Simulation summary

With r2SCAN, we obtain for C substituting for Be in zinc-blende BeS (F-43m) (1 in 27) a substitution energy E$_{sub}$ of 7.45 eV.

Calculations on a Cd$_\text{Si}$ center in tribarium silicate (I4/mcm, tetragonal) (on 1 of 4 sublattice sites) with r2SCAN yield a net spin magnetic moment per cell of 2 μB and a max. atomic spin moment m$_s$ of 0.336 μB.